DFT results

[DFT (r2SCAN)] orthorhombic Tm₃Cu₄Si₄ in Immm: interband contribution to ε_2 at 3 eV = 16, interband contribution to ε_2 at 5 eV = 9.7
[r2SCAN+U] orthorhombic FeSb(P₂O₇)₂ in Pna2₁: net spin moment = 0.00 μB/atom